DFT (r2SCAN) predicts that YCoAl5 in P4/mmm has an energy of formation of -0.45 eV/atom.
DFT (PBEsol) predicts that HfTc2Al in Fm-3m has an energy of formation of -0.30 eV/atom.
r²SCAN+rVV10 predicts that AgCdVO4 in Cmcm has an energy of formation of -1.78 eV/atom.
rev-vdW-DF2 predicts that TaI2ClF6 in C2/c has an energy of formation of -2.16 eV/atom.